Calculated properties

r2SCAN meta-GGA gives interstitial Ni at the In core of the 90° Shockley partial in InP (F-43m) (Burgers vector 1/6⟨112⟩, line along ⟨110⟩, glide plane (111), core structure: glide set, with the double-period reconstruction, one defect per 16.7 Å of line) (remark: this method missed its lab check in Si; the clean core has a lower form, which was corrected for; includes the potential of a charged line, which depends on the cell) a binding energy to the dislocation (positive if they attract, charge +1) of 1.18 eV.